Calculations on MnHfO3 in Pnma with PBE+U yield a max. atomic spin moment m_s of 4.610 Bohr magnetons.
With HSE06, we obtain for a sheet of CoNiBr4 (+2.25% biaxial strain in its plane) a max. atomic spin moment m_s of 2.639 Bohr magnetons.
Calculations on RbK2Mn2F7 in I4/mmm with r2SCAN (remark: not the ground state) yield a max. atomic spin moment m_s of 4.204 Bohr magnetons.
Calculations on CdMnSSe in Cm (+3.6% shear strain between [010] and [001]) with HSEsol yield a max. atomic spin moment m_s of 4.400 Bohr magnetons.
As measured, unstrained Cr2O3 (R-3c) has an ordered moment of 2.8 μB (for Cr, 4.2 K). With r2SCAN, we obtain for Cr2O3 in R-3c (-3% biaxial strain in the (0001) plane) a max. atomic spin moment m_s of 2.700 Bohr magnetons.
Calculations on MoPO5 in P4/n with PBE yield a max. atomic spin moment m_s of 0.817 Bohr magnetons.
Experiment gives KNiF3 (Pm-3m) an ordered moment of 1.9 μB (perovskite, for Ni, neutron diffraction). Calculations on cubic perovskite potassium nickel trifluoride with r2SCAN yield a max. atomic spin moment m_s of 1.681 Bohr magnetons.
With PBEsol, we obtain for IrMn in P4/mmm (+3% uniaxial strain parallel to [110]) (remark: doubtful) a max. atomic spin moment m_s of 1.098 Bohr magnetons.